- a-InGaZnO4 obtained at a quenching rate of 270 K ps⁻¹, O atom (bonded to 3 In and 1 Ga; 3.94 Å from the defect) at an O vacancy (charge 0; the missing O was bonded to 2 In and 2 Zn; nearest metals Zn at 1.7 Å, In at 1.9 Å, In at 2.1 Å, Zn at 2.6 Å and Zn at 3.2 Å): HSE06 on r2SCAN geometries (remark: such values missed their lab check; a learned potential made the glass; the sign means little, as η is near 1) ¹⁷O NMR quadrupolar coupling parameter C_Q 3.22 MHz